DFT results

r2SCAN+rVV10 predicts that Sr₂SnS₄(100) on a PbSe(110) substrate has a work of separation (WoS) of 0.60 J m-2, a minimum interfacial distance of 2.87 Å and an interface dipole Δ of -0.72 eV. r2SCAN with HSE06 band edges gives GaAs(001) contacted by HfSi (remark: this method failed a lab check: a barrier's change between two contacts on one III–V crystal; this method failed a lab check: a barrier's change between two nitrides or other such compounds on Si or Ge) an electron injection barrier of 0.57 eV and a hole injection barrier of 0.66 eV. r2SCAN+rVV10 gives In2Se3-tet on SnSe2 (remark: unreliable, as it has next to no gap) an interlayer binding energy of 12.02 meV Å⁻², an interfacial distance of 3.483 Å and an interface dipole Δ of -0.063 eV. DFT-r2SCAN predicts that Si(001) contacted by ZrSi₂, with S segregated at the interface has an interfacial energy σ of 0.76 J m-2. r2SCAN+rVV10 with HSE06 band edges gives a Pb(111)/SrZn₂P₂(0001) stack (remark: this method failed a lab check: a barrier's change between two metals on one substrate) an electron injection barrier of 0.60 eV and a hole injection barrier of 0.85 eV. r2SCAN+rVV10 predicts that WSSe monolayer (Se side down) in contact with Ir(111) has an unrelaxed work of separation W_sep of 0.887 J m-2, a vertical separation d_z at the interface of 2.603 Å, a WF of the contact of 5.644 eV and a sheet-induced vacuum level shift of -0.500 eV. r2SCAN with hybrid band edges gives the a-B₀.₉Ga₀.₁O₁.₅/GaN heterojunction (remark: a learned potential made the glass) a valence band offset (barrier for holes) of 2.014 eV. r2SCAN with hybrid band edges predicts that the a-BeSiO₃/4H-SiC heterojunction (remark: a learned potential made the glass) has a valence band offset (barrier for holes) of 3.374 eV. a dielectric-dependent hybrid+SOC gives the interface of β-Al₁.₂₅In₀.₅Ga₀.₂₅O₃ with β-(Al₀.₆₂₅Ga₀.₃₇₅)₂O₃ (substrate: β-Ga₂O₃(010)) (remark: this method failed a lab check: barrier for holes) a valence band offset ΔE_v (positive if lower in β-(Al0.625Ga0.375)2O3) of -0.088 eV. r2SCAN+rVV10 with HSE06 band edges gives a Pd₄Se(100)/MgAs₄(101) stack (remark: this method failed a lab check: a barrier's change between two metals on one substrate) an electron injection barrier of 0.72 eV and a hole injection barrier of 0.68 eV. r2SCAN+rVV10 gives Pm-3m TbMg(100) on P21/c La2Si2O7(011) (remark: this method failed a lab check: work of separation) a work of separation (WoS) of 1.18 J m-2. DFT-r2SCAN predicts that a MoW electrode on a-SiO₂ (remark: a learned potential made the glass) has an EWF of 4.078 eV, a work function of the metal surface exposed by separating the interface of 4.043 eV and an unrelaxed work of separation of 1.965 J m-2.